Calculated properties

Q: What does r²SCAN+rVV10 give for Na2BaSnTe4 (I-42m)?
A: The in-plane (ab) hole effective mass is 0.47 m_e and the effective mass of holes in the c direction is 2.0 m_e.

Q: What does r²SCAN give for TbHo2TmN4 (P2/m)?
A: The m_h* along b is 0.47 m_e, the hole effective mass at 5° from [101] is 0.49 m_e and the hole effective mass at 5° from [10−1] is 0.51 m_e.

Q: What does r²SCAN+U give for ZnV3O(PO4)3 (P21/m)?
A: The m_h* along b is 2.1 m_e and the effective hole mass m_h parallel to [101] is 39 m_e.

Q: What does r²SCAN+rVV10 give for C2H6Cd (P2_1/c)?
A: The hole effective mass at 4° from [101] is 1.1 m_e, the m_h* along b is 1.5 m_e and the hole effective mass at 13° from [10−1] is 4.4 m_e.

Q: What does r²SCAN+rVV10 give for KGeH (P2_1/m)?
A: The m_h* (9° from c*) is 0.37 m_e, the m_h* along b is 2.6 m_e and the hole mass 9° off the a-axis is 3.8 m_e.

Task: estimate the r²SCAN result for Ga2SeS2 (Cc).
Answer: valence-band hole effective mass at an angle of 3° to c 0.64 m_e, m* of holes at 3° from the normal to (100) 2.7 m_e and m_h* along b 7.7 m_e

Q: What does r²SCAN give for Ba2Sr2La2Cu6O13 (Fmm2)?
A: The m_h* (∥ a) is 0.56 m_e, the m_h* along b is 0.77 m_e and the effective mass of holes in the c direction is 28 m_e.

Task: estimate the r²SCAN result for KAgIrF6 (P312).
Answer: in-plane (ab) hole effective mass 35 m_e

Q: What does r²SCAN+rVV10 give for ReH7C2O5 (P-1)?
A: The hole mass 19° off the a-axis is 14 m_e and the valence-band hole effective mass at an angle of 18° to c is 29 m_e.

Task: estimate the r²SCAN+rVV10 result for CsRb4H5 (Immm).
Answer: m_h* along b 1.1 m_e, m_h* (∥ a) 1.1 m_e and effective mass of holes in the c direction 1.2 m_e

Q: What does r²SCAN+rVV10 give for Nb3SI3Cl4 (P3m1)?
A: The in-plane (ab) hole effective mass is 4.6 m_e and the effective mass of holes in the c direction is 17 m_e.

Q: What does r²SCAN+U give for CaFe5O7 (Cmcm)?
A: The m_h* along b is 6.1 m_e and the m_h* (∥ a) is 8.7 m_e.

Task: estimate the r²SCAN+U result for MnTaO4 (C2/m).
Answer: m_h* along b 4.1 m_e and hole mass 4° off the a-axis 14 m_e

Task: estimate the r²SCAN+rVV10 result for UOAt (P4/nmm).
Answer: in-plane (ab) hole effective mass 2.6 m_e and effective mass of holes in the c direction 40 m_e

Task: estimate the r²SCAN result for PbZn2(BO3)2 (Pccn).
Answer: effective mass of holes in the c direction 1.2 m_e, m_h* along b 4.7 m_e and m_h* (∥ a) 5.2 m_e

Task: estimate the r²SCAN result for BaCu(TeO3)2 (C2/c).
Answer: m_h* along b 48 m_e

Task: estimate the r²SCAN+rVV10 result for C14H11IN2S (P-1).
Answer: m* of holes at 6° from the normal to (100) 1.7 m_e, m_h* (21° from b) 3.8 m_e and valence-band hole effective mass at an angle of 18° to c 11 m_e

Q: What does r²SCAN give for Dy2OS2 (P2_1/c)?
A: The valence-band hole effective mass at an angle of 13° to c is 0.50 m_e, the m* of holes at 13° from the normal to (100) is 2.5 m_e and the m_h* along b is 2.7 m_e.

Task: estimate the r²SCAN+rVV10 result for Pb3CdCl8 (C222).
Answer: effective mass of holes in the c direction 0.29 m_e, m_h* (∥ a) 0.32 m_e and m_h* along b 18 m_e

Task: estimate the r²SCAN result for TlCu3Se2 (C2/m).
Answer: m_h* along b 0.18 m_e, valence-band hole effective mass at an angle of 10° to c 2.9 m_e and m* of holes at 10° from the normal to (100) 6.1 m_e

Q: What does r²SCAN give for Y(OH)Se (P2_1/m)?
A: The m_h* along b is 0.38 m_e, the m_h* (∥ a) is 1.0 m_e and the hole effective mass perpendicular to the ab plane is 26 m_e.

Task: estimate the r²SCAN result for Sr6Al7O16F (I-42d).
Answer: in-plane (ab) hole effective mass 24 m_e and effective mass of holes in the c direction 44 m_e

Q: What does r²SCAN give for Sr4Ti3O10 (I4/mmm)?
A: The in-plane (ab) hole effective mass is 1.9 m_e and the effective mass of holes in the c direction is 7.1 m_e.

Q: What does r²SCAN+rVV10 give for Cs3In2Br9 (P6_3/mmc)?
A: The in-plane (ab) hole effective mass is 2.1 m_e and the effective mass of holes in the c direction is 7.5 m_e.